DFT results

Rb2Rh2NpS6 (C2/m) by r²SCAN => field gradient Vzz (Rb) -9.32 ×10²¹ V/m², field gradient's asymmetry (Rb) 0.17, quadrupole coupling size (Rb) 30.1 MHz, highest NQR line (Rb) 15.1 MHz, field gradient Vzz (Rh) -0.91 ×10²¹ V/m², field gradient's asymmetry (Rh) 0.69